evGW0@PBEsol predicts that YRbF4 (P4/mmm) has a calculated lowest direct bandgap of 10.33 eV. r2SCAN predicts that Al6PdLu2 (P-3m1) has a ρ_ph(300 K) in the ab plane of 29.27 uOhm cm, a phonon-induced electrical resistivity in the c direction at 300 K of 28.31 uOhm cm, an electron-phonon mass enhancement parameter λ of 0.481 and an electronic mean free path ℓ at 300 K of 6.204 nm. MACE-MPA-0 (machine-learned potential) gives ordered Cd0.25Hg0.25Zn0.5S (R3m) a formation energy per atom of -0.57 eV/atom. PBEsol predicts that TiCdCu2S2Se2 (Fmm2) has a formation energy per atom of -0.63 eV/atom.